Computed values

orthorhombic KBaI2Br [Pmmm, #47], under a pressure of 1.5 GPa, starting symmetry P21/m / r2SCAN / enthalpy relative to the Pmmm structure: -162.3 meV/atom